First-principles data

Compound  Theory  Remark  0 K thermochemical limit for the reaction [eV]
the gas-phase dissociative electron attachment e⁻ + GeMe3(NH2) → GeMe2(NH2) + CH3⁻  PBE0-D3(BJ)//ωB97X-D3(BJ)  not checked against measurements  3.29
gas-phase electron-impact dissociative ionization e + SeCl(NCO) → SeCl⁺ + NCO + 2e  CCSD(T)//ωB97X-D3(BJ)  not checked against measurements  11.83
gas-phase dissociative electron attachment e⁻ + BCl3(PMe3) → BCl2(PMe3) + Cl⁻  B2GP-PLYP-D3(BJ)//ωB97X-D3(BJ)  not checked against measurements  1.13
the gas-phase dissociative electron attachment e⁻ + CHBrI → CHBr + I⁻  ωB97M-V//ωB97X-D3(BJ)  not checked against measurements; a ground state's spin is unsure  -0.63
the gas-phase dissociative ionization e⁻ + ScH3 → ScH2⁺ + H + 2 e⁻  PBE0-D3(BJ)//ωB97X-D3(BJ)  not checked against measurements; a ground state's spin is unsure  9.58
IrOCl⁺ + O + 2e⁻ channel in electron ionization of gaseous IrO2Cl  CCSD(T)//ωB97X-D3(BJ)  not checked against measurements; some of this molecule's thresholds have a large triples correction  14.99
Te(NH2)(g) + e⁻ → Te(g) + NH2⁻(g)  PBE0-D3(BJ)//ωB97X-D3(BJ)  not checked against measurements  1.72
the gas-phase dissociative electron attachment e⁻ + SnH3Cl → SnH3⁻ + Cl  ωB97M-V//ωB97X-D3(BJ)  not checked against measurements  2.10